DFT results

Task: estimate the DFT-r2SCAN result for a Ga atom (bonded to 5 O; to 4 O without the defect; 3.56 Å from the defect) at interstitial H (charge -1; as H on metal; nearest metals Ga at 1.5 Å, In at 2.2 Å, Ga at 2.7 Å, Ga at 3.1 Å and Ga at 3.2 Å) in In-Ga-O in the amorphous phase (In:Ga at. ratio 1:5) (remark: such values missed their lab check; a learned potential made the glass; usually not the lowest form at this charge).
Answer: quadrupole coupling C_Q of ⁷¹Ga 11.4 MHz and field-gradient asymmetry η 0.67